Simulation summary

When Mn2F5 (C2/m) is calculated with r2SCAN+U, the density is 3.28 g/cm3. As measured, Mn2F5 (phase not stated) has a density of 3.86 g/cm³ (powder, directly measured, not X-ray).
When La$_5$Ge$_3$C (No. 193) is calculated with DFT (r2SCAN), the average volume per atom is 27.4 Å³ per atom.